Simulation summary

* Cu2O3 (copper(III) oxide) (Fdd2), (010) face, 5.9 Å film: SevenNet-l3i5 (machine-learned potential) specific surface energy 0.89 J m⁻²
* Y2HfZrN4 (P2/m), neutral Y vacancy (site 1 of 2), 64-atom cell: r2SCAN meta-GGA average outward breathing displacement of the defect's nearest neighbours 0.080 Å, maximum host-atom displacement 0.092 Å
* Hf6 In2 S1 (Fm-3m), (111) face, 15.8 Å film: DFT (PBEsol) calculated E_gap 0.00 eV
* B4 Ti3 (Immm), (100) face, 4.5 Å film: r2SCAN meta-GGA mean density of states in a window of roughly ±0.2 eV centred on EF 0.676 states/eV per atom